Simulation summary

Calculations on the reaction CH3OH* → CH3* + OH* on Ru(10-15) precovered with 1.2 dmpd per nm² (1.69 nm² cell, dmpd: 2,4-dimethylpentadienyl) with rev-vdW-DF2 (remark: this method missed its lab check on clean surfaces' barriers) yield an E_a from the adsorbed reactant of 1.40 eV, an activation energy of the reverse reaction from the separately adsorbed products of 2.58 eV and an E_TS − E(gas-phase reactant) of 0.45 eV. With rev-vdW-DF2, we obtain for the reaction MoHCp(CO)3* → MoH(CO)3* + (Cp)* on Mo(110) precovered with 1.7 (Cp) per nm² (supercell area of 1.75 nm²) (remark: this method missed its lab check on clean surfaces' barriers; an adsorbed state may be short-lived; it may split as it lands; only an estimate, as no saddle converged) an E_a from the adsorbed reactant of 2.87 eV. With optB88-vdW//rev-vdW-DF2, we obtain for CH3CH(CH3)OH* → CH3CH(CH3)O* + H* on Rh(111) at a MeCp precoverage of 1.9 nm⁻² (supercell area of 1.57 nm²) (remark: the same calculation in rev-vdW-DF2 missed its lab check on clean surfaces' barriers) an E_a from the adsorbed reactant of 0.64 eV. Calculations on bond cleavage in H2O2* yielding OOH* and H* on the (111) facet of Ir after preadsorption of 1.9 C5H4Et per nm² (supercell area of 1.61 nm²) with rev-vdW-DF2 (remark: this method missed its lab check on clean surfaces' barriers) yield an E_a from the adsorbed reactant of 0.37 eV.